Calculated properties

When Mg2Cd4Se3Te3 (space group P3m1, #156) (-0.8% [11-20] uniaxial strain) is calculated with DFT (r2SCAN) (remark: doubtful: the differences between the cells may be largely numerical noise or rounding), the electron effective mass is 0.15 electron masses. When Ge3SiO8 (space group P2/m, #10) (+2.4% (010) biaxial strain) is calculated with PW91, the electron effective mass is 0.27 electron masses. We ran DFT (LDA) on InGa3AlAs5 (space group C2, #5) (ordered, space group C2, 50% unlike pairs) and found that its electron effective mass is 0.02 electron masses. We ran r2SCAN+rVV10 on InAlO3 (space group R3m) (-2% biaxial strain in the (11-20) plane) and found that its electron effective mass is 0.29 electron masses. We ran TPSS on Zr2TiGeO8 (space group Cm, #8) (+3% (100) biaxial strain) and found that its electron effective mass is 1.30 electron masses. When HgZn3S4 (space group P3m1, #156) (shear strain of +1.12% between the [1-100] and [11-20] directions) is calculated with DFT (r2SCAN), the electron effective mass is 0.17 electron masses. We ran DFT-PBEsol on Ta2O5 (space group Pmm2) (-3.6% uniaxial strain along [010]) and found that its electron effective mass is 0.61 electron masses. We ran DFT-PBE on LaSi2NbO8 (space group I-4m2) (+1.6% biaxial strain in the (100) plane) (remark: doubtful: the k-points may have missed a band edge, or a crossing of bands) and found that its electron effective mass is 2.75 electron masses. We ran PBE+D3(BJ) on InAlSe2 (space group Cm) (-2% uniaxial strain along [100]) and found that its electron effective mass is 0.24 electron masses. When Hg4GaVO8 (space group F222, #22) (shear strain of +3.6% between the [001] and [010] directions) is calculated with vdW-DF-C09 (remark: doubtful: the differences between the cells may be largely numerical noise or rounding), the electron effective mass is 0.40 electron masses. When Na6Cl5I (space group Cmmm, #65) (+1.5% (001) biaxial strain) is calculated with DFT-PBEsol, the electron effective mass is 0.37 electron masses. We ran DFT-PBEsol on YScAl2N4 (space group P2/m, #10) (remark: doubtful) and found that its electron effective mass is 0.34 electron masses.